Simulation summary

Compound & System & Theory & Result \\
\hline
the gas-phase ligand exchange WO2Cl2 + Ga(CH3)3 → WO2(CH3)Cl + Ga(CH3)2Cl & - & ωB97X-D3(BJ) & length of the reacting W–Cl bond in the first reactant 2.25 Å; Mayer bond index for the W-Cl bond that reacts in the first reactant 1.09; q$_{Hirshfeld}$(W) in the first reactant 0.78 e; length of the reacting Ga–C bond in the second reactant 1.97 Å; MBO(Ga–C) for the reacting bond in the second reactant 1.03; Hirshfeld (stockholder) charge of gallium in the second reactant 0.52 e \\
gas-phase TS for protolytic formation of WO(OH)3Cl from WO(OH)2Cl2 and H2O with release of HCl & singlet pathway & ωB97X-D3(BJ) & breaking tungsten–chlorine bond distance 2.97 Å; order of the breaking tungsten-chlorine bond from Mayer analysis 0.31; breaking hydrogen–oxygen bond distance 1.39 Å; order of the breaking hydrogen-oxygen bond from Mayer analysis 0.28; bond-forming W···O distance 2.02 Å; Mayer bond order of the forming W-O bond 0.77 \\
post-reactive complex for WH(O)2Cl + AlH3 → WH2(O)2 + AlH2Cl (ligand exchange, gas phase) & S = 0 & ωB97X-D3(BJ) & d(W–Cl) for the bond broken by the reaction 2.40 Å; bond order (Mayer) of the W–Cl bond broken on going from reactants to products 0.71; d(Al–H) for the bond broken by the reaction 3.91 Å; bond order (Mayer) of the Al–H bond broken on going from reactants to products 0.00; W-H internuclear distance for the bond formed in going from reactants to products 1.71 Å; Mayer bond index of the W-H bond that the reaction creates 0.93 \\
gas-phase conversion of WO$_{2}$Cl$_{2}$ to WO$_{2}$(SiCl$_{3}$)Cl via silylation by Si$_{2}$Cl$_{6}$ with release of SiCl$_{4}$ & - & ωB97X-D3(BJ) & length of the reacting W–Cl bond in the first reactant 2.25 Å; Mayer bond index for the W-Cl bond that reacts in the first reactant 1.09; q$_{Hirshfeld}$(W) in the first reactant 0.78 e; reactive silicon–silicon bond length in the second reactant 2.31 Å; MBO of the reacting Si–Si bond in reactant 2 0.90; net atomic charge of the reacting Si in reactant 2 by Hirshfeld partitioning 0.24 e \\